DFT results

crystal, space group, case, theory, remark, result
Cu3Au-type Pb3Na, -, relaxed using the r2SCAN functional, HSE06 + Boltzmann transport with a constant relaxation time, the same calculation in r2SCAN missed its lab check on Hall coefficients for a constant mean free path, ordinary weak-field Hall coefficient at 295 K (negative if electron-like) -1.02 ×10⁻¹⁰ m³/C
half-Heusler BiCuMg, F-43m, relaxed using the r2SCAN functional, LAK + Boltzmann transport with a constant mean free path, the same calculation in r2SCAN missed its lab check, ordinary weak-field Hall coefficient at 295 K (negative if electron-like) 1.22 ×10⁻¹⁰ m³/C
Ru2MgSc3, P4/mmm, relaxed using the r2SCAN functional, r2SCAN + Boltzmann transport with a constant mean free path, this method missed its lab check, ordinary weak-field Hall coefficient at 295 K (negative if electron-like) (field along a) 4.29 ×10⁻¹⁰ m³/C; ordinary weak-field Hall coefficient at 295 K (negative if electron-like) (field along c) 0.225 ×10⁻¹⁰ m³/C; ordinary weak-field Hall coefficient at 295 K (negative if electron-like) (averaged over directions) 2.93 ×10⁻¹⁰ m³/C
A7 phosphorus, R-3m, relaxed using the r2SCAN functional, PBEsol + Boltzmann transport with a constant mean free path, "the same calculation in r2SCAN missed its lab check; without dispersion, so weakly bound layers or chains may lie too far apart; the mean Hall coefficient's sign depends on the scattering that is assumed", ordinary weak-field Hall coefficient at 295 K (negative if electron-like) (field along a) -5.79 ×10⁻¹⁰ m³/C; ordinary weak-field Hall coefficient at 295 K (negative if electron-like) (field along c) -11.4 ×10⁻¹⁰ m³/C; ordinary weak-field Hall coefficient at 295 K (negative if electron-like) (averaged over directions) -7.65 ×10⁻¹⁰ m³/C
CsGa7, R-3m, r2SCAN structure, LAK + Boltzmann transport with a constant relaxation time, the same calculation in r2SCAN missed its lab check on Hall coefficients for a constant mean free path; a component's sign depends on the scattering that is assumed; so anisotropic that a polycrystal's value can lie far from the mean, ordinary weak-field Hall coefficient at 295 K (negative if electron-like) (field along a) -47.5 ×10⁻¹⁰ m³/C; ordinary weak-field Hall coefficient at 295 K (negative if electron-like) (field along c) 32.0 ×10⁻¹⁰ m³/C; ordinary weak-field Hall coefficient at 295 K (negative if electron-like) (averaged over directions) -21.0 ×10⁻¹⁰ m³/C
Mo6SnSe8, R-3, relaxed using the r2SCAN functional, HSE06 + Boltzmann transport with a constant relaxation time, the same calculation in r2SCAN missed its lab check on Hall coefficients for a constant mean free path; the mean Hall coefficient's sign depends on the scattering that is assumed, ordinary weak-field Hall coefficient at 295 K (negative if electron-like) (field along a) -0.217 ×10⁻¹⁰ m³/C; ordinary weak-field Hall coefficient at 295 K (negative if electron-like) (field along c) -7.66 ×10⁻¹⁰ m³/C; ordinary weak-field Hall coefficient at 295 K (negative if electron-like) (averaged over directions) -2.70 ×10⁻¹⁰ m³/C
Al12Re, Im-3, relaxed using the r2SCAN functional, PBEsol + Boltzmann transport with a constant mean free path, the same calculation in r2SCAN missed its lab check, ordinary weak-field Hall coefficient at 295 K (negative if electron-like) 8.55 ×10⁻¹⁰ m³/C
LaPt2B2C, I4/mmm, r2SCAN structure, r2SCAN+SOC + Boltzmann transport with a constant mean free path, the same calculation in r2SCAN missed its lab check, ordinary weak-field Hall coefficient at 295 K (negative if electron-like) (field along a) -0.348 ×10⁻¹⁰ m³/C; ordinary weak-field Hall coefficient at 295 K (negative if electron-like) (field along c) -2.31 ×10⁻¹⁰ m³/C; ordinary weak-field Hall coefficient at 295 K (negative if electron-like) (averaged over directions) -1.00 ×10⁻¹⁰ m³/C